Computed values

1. ordered Hf2Ge0.5Si0.5C (P-6m2, #187): DFT-r2SCAN intraband plasma frequency 4.85 eV, Fermi velocity v_F (rms) 6.32 ×10⁵ m/s, product of electrical resistivity ρ and carrier mean free path λ 14.3 ×10⁻¹⁶ Ω m², ω_p,min 4.24 eV, maximum plasma energy ħω_p 5.13 eV, resistivity–mean free path product along the best axis 13.7 ×10⁻¹⁶ Ω m²